Task: estimate the one-shot HSE06 on r2SCAN+rVV10 orbitals and geometries result for an unsupported 4-cation-layer (110) slab cleaved from ferroelectric o-HfO2 (Pca21) (polar axis: c, adsorbates: none) (remark: this method missed its lab check; the k-mesh can miss a band edge).
Answer: mean bulk-based ionization potential (IP) of the top and bottom surfaces 7.00 eV

Task: estimate the HSE06 on r2SCAN+rVV10 geometries result for a free-standing (010) film of 6 cation layers cut from monoclinic (P21/c) Hf0.5Zr0.5O2 (Hf and Zr in alternate planes, with 2 H2O taken up on each face per 27 Å² cell) (remark: this method missed its lab check; sensitive to the arrangement of H; the k-mesh can miss a band edge).
Answer: mean bulk-based ionization potential (IP) of the top and bottom surfaces 6.74 eV